[HSE06 hybrid DFT] NaMnH3 (Pm-3m), ε_biax = +0.75% in the (111) plane (remark: not the ground state): magnetic moment = 0.00 μB/atom
[DFT (PBE)] TaSi3C2Ge2 (P3m1), under 12 GPa pressure: density of states within about 0.2 eV of the Fermi level = 0.380 states/eV per atom